[r2SCAN meta-GGA] a-InZnO (In:Zn = 5:1), In atom (bonded to 5 O; to 6 O without the defect; 2.15 Å from the defect) at an O vacancy (charge 0; the missing O was bonded to 3 In and 1 Zn; nearest metals In at 2.0 Å, In at 2.2 Å, In at 2.5 Å, Zn at 3.3 Å and In at 3.5 Å) (remark: not checked against measurements; a learned potential made the glass; it may ionize in a larger cell; with the core hole its sign may differ): ΔEB(In 1s, initial state) with respect to the pristine-film In average = 0.08 eV, initial-state contribution to the In 1s binding energy shift, referenced to the same atom with no defect present = 0.48 eV
[r2SCAN meta-GGA] a-InGaO (In:Ga = 3:1), In atom (neighbours O at 2.09, 2.10, 2.11, 2.14, 2.19 and 2.63 Å; nearest metal In at 3.22 Å; 3.15 Å from the defect) at interstitial H (charge +1; as a hydroxyl; nearest metals Ga at 2.5 Å, In at 2.5 Å, In at 2.6 Å, In at 2.6 Å and In at 3.1 Å) (remark: not checked against measurements; a learned potential made the glass; without the cell's charged background, about 0.2 eV higher per unit of positive charge; with the core hole its sign may differ): ΔEB(In 1s, initial state) with respect to the pristine-film In average = -0.06 eV, initial-state contribution to the In 1s binding energy shift, referenced to the same atom with no defect present = 0.29 eV
[r2SCAN meta-GGA] a-InGaO (In:Ga = 1:2), In atom (neighbours O at 2.02, 2.13, 2.14, 2.16, 2.19 and 2.50 Å; nearest metal Ga at 3.13 Å), melt-quench model no. 7, without defects (remark: not checked against measurements; a learned potential made the glass): ΔEB(In 1s, initial state) with respect to the pristine-film In average = -0.42 eV
[r2SCAN meta-GGA] a-InZnO (In:Zn = 2:1), In atom (bonded to 5 O; to 6 O without the defect; 3.01 Å from the defect) at interstitial H (charge -1; as H on metal; nearest metals In at 1.8 Å, In at 1.9 Å, In at 3.0 Å, In at 3.4 Å and Zn at 3.7 Å) (remark: not checked against measurements; a learned potential made the glass; usually not the lowest form at this charge; includes a lasting rearrangement of the glass; without the cell's charged background, about 0.2 eV higher per unit of positive charge; with the core hole its sign may differ): ΔEB(In 1s, initial state) with respect to the pristine-film In average = 0.18 eV, initial-state contribution to the In 1s binding energy shift, referenced to the same atom with no defect present = 0.39 eV
[r2SCAN meta-GGA] amorphous In2O3, In atom (bonded to 6 O; to 5 O without the defect; 3.13 Å from the defect) at two interstitial H from a split H2 (charge 0; as one H on metal and a hydroxyl; the metals nearest to either H are In at 1.9 Å, In at 2.1 Å, In at 2.6 Å, In at 2.6 Å and In at 3.1 Å) (remark: not checked against measurements; a learned potential made the glass; includes a lasting rearrangement of the glass; with the core hole its sign may differ): ΔEB(In 1s, initial state) with respect to the pristine-film In average = -0.02 eV, initial-state contribution to the In 1s binding energy shift, referenced to the same atom with no defect present = -0.27 eV
[r2SCAN meta-GGA] amorphous indium gallium zinc oxide with an atomic ratio of In:Ga:Zn = 1:2:1, In atom (bonded to 5 O; 3.28 Å from the defect) at an O vacancy (charge 0; the missing O was bonded to 1 In and 2 Ga; nearest metals Ga at 1.4 Å, Ga at 1.5 Å, In at 3.3 Å, In at 3.4 Å and Ga at 3.5 Å) (remark: not checked against measurements; a learned potential made the glass; includes a lasting rearrangement of the glass; with the core hole its sign may differ): ΔEB(In 1s, initial state) with respect to the pristine-film In average = -0.23 eV, initial-state contribution to the In 1s binding energy shift, referenced to the same atom with no defect present = -0.03 eV
[r2SCAN meta-GGA] amorphous In-Ga-Zn oxide (In:Ga:Zn = 5:1:6), In atom (bonded to 5 O; 2.56 Å from the defect) at interstitial H (charge +1; as a hydroxyl; nearest metals In at 2.5 Å, In at 2.6 Å, In at 2.7 Å, Ga at 2.7 Å and Zn at 3.0 Å) (remark: not checked against measurements; a learned potential made the glass; without the cell's charged background, about 0.2 eV higher per unit of positive charge; with the core hole its sign may differ): ΔEB(In 1s, initial state) with respect to the pristine-film In average = -0.09 eV, initial-state contribution to the In 1s binding energy shift, referenced to the same atom with no defect present = 0.27 eV
[r2SCAN meta-GGA] amorphous indium gallium zinc oxide with an atomic ratio of In:Ga:Zn = 3:2:1, In atom (with a share of the trapped electrons; neighbours O at 2.11, 2.13 and 2.18 Å; nearest metal In at 2.88 Å; 3.01 Å from the defect) at interstitial H (charge -1; as a hydroxyl; nearest metals Ga at 2.6 Å, In at 2.7 Å, In at 2.8 Å, In at 3.0 Å and In at 3.4 Å) (remark: not checked against measurements; a learned potential made the glass; it may ionize in a larger cell; metals trap two of the electrons, and in HSE06 such forms are almost never as stable as charge +1; without the cell's charged background, about 0.2 eV higher per unit of positive charge; with the core hole its sign may differ): ΔEB(In 1s, initial state) with respect to the pristine-film In average = 0.03 eV, initial-state contribution to the In 1s binding energy shift, referenced to the same atom with no defect present = -0.20 eV
[r2SCAN meta-GGA] amorphous indium gallium zinc oxide with an atomic ratio of In:Ga:Zn = 10:1:1, In atom (bonded to 6 O; 3.70 Å from the defect) at an O vacancy holding one H (charge -1; as H on metal; the missing O was bonded to 3 In and 1 Zn; nearest metals In at 2.1 Å, In at 2.1 Å, Zn at 2.2 Å, In at 2.6 Å and Zn at 3.7 Å) (remark: not checked against measurements; a learned potential made the glass; it may ionize in a larger cell; metals trap two of the electrons, and in HSE06 such forms are almost never as stable as charge +1; without the cell's charged background, about 0.2 eV higher per unit of positive charge; with the core hole its sign may differ): ΔEB(In 1s, initial state) with respect to the pristine-film In average = -0.25 eV, initial-state contribution to the In 1s binding energy shift, referenced to the same atom with no defect present = 0.19 eV
[r2SCAN meta-GGA] amorphous In-Ga-Zn oxide (In:Ga:Zn = 3:1:1), In atom (bonded to 6 O; to 5 O without the defect; 2.85 Å from the defect) at interstitial H (charge -1; as a hydroxyl; nearest metals In at 2.6 Å, Zn at 2.8 Å, In at 2.8 Å, In at 2.9 Å and In at 3.0 Å) (remark: not checked against measurements; a learned potential made the glass; it may ionize in a larger cell; metals trap two of the electrons, and in HSE06 such forms are almost never as stable as charge +1; includes a lasting rearrangement of the glass; without the cell's charged background, about 0.2 eV higher per unit of positive charge; with the core hole its sign may differ): ΔEB(In 1s, initial state) with respect to the pristine-film In average = -0.06 eV, initial-state contribution to the In 1s binding energy shift, referenced to the same atom with no defect present = 0.00 eV
[r2SCAN meta-GGA] a-InZnO (In:Zn = 1:2), In atom (bonded to 6 O; 3.68 Å from the defect) at an O vacancy (charge 0; the missing O was bonded to 1 In and 3 Zn; nearest metals Zn at 1.6 Å, In at 1.6 Å, Zn at 2.2 Å, Zn at 2.8 Å and In at 3.3 Å) (remark: not checked against measurements; a learned potential made the glass; it may ionize in a larger cell; with the core hole its sign may differ): ΔEB(In 1s, initial state) with respect to the pristine-film In average = -0.37 eV, initial-state contribution to the In 1s binding energy shift, referenced to the same atom with no defect present = -0.17 eV
[r2SCAN meta-GGA] amorphous indium gallium zinc oxide with an atomic ratio of In:Ga:Zn = 4:1:1, In atom (neighbours O at 2.04, 2.09, 2.15 and 2.16 Å; H at 1.86 Å; nearest metal Ga at 3.15 Å; 1.86 Å from the defect) at interstitial H (charge -1; as H on metal; nearest metals In at 1.9 Å, In at 2.0 Å, In at 2.7 Å, In at 2.9 Å and In at 3.5 Å) (remark: not checked against measurements; a learned potential made the glass; usually not the lowest form at this charge; without the cell's charged background, about 0.2 eV higher per unit of positive charge; with the core hole its sign may differ): ΔEB(In 1s, initial state) with respect to the pristine-film In average = 0.03 eV, initial-state contribution to the In 1s binding energy shift, referenced to the same atom with no defect present = -0.16 eV
[r2SCAN meta-GGA] amorphous indium gallium zinc oxide with an atomic ratio of In:Ga:Zn = 2:1:3, In atom (with a share of the trapped electrons; neighbours O at 2.20, 2.28 and 2.45 Å; H at 2.43 Å; nearest metal Zn at 3.08 Å; 1.79 Å from the defect) at an O vacancy holding one H (charge -1; as H on metal; the missing O was bonded to 2 In, 1 Ga and 1 Zn; nearest metals In at 1.8 Å, In at 2.2 Å, Ga at 2.4 Å, Zn at 2.8 Å and Zn at 3.4 Å) (remark: not checked against measurements; a learned potential made the glass; it may ionize in a larger cell; metals trap two of the electrons, and in HSE06 such forms are almost never as stable as charge +1; includes a lasting rearrangement of the glass; without the cell's charged background, about 0.2 eV higher per unit of positive charge; with the core hole its sign may differ): ΔEB(In 1s, initial state) with respect to the pristine-film In average = 0.32 eV, initial-state contribution to the In 1s binding energy shift, referenced to the same atom with no defect present = 0.01 eV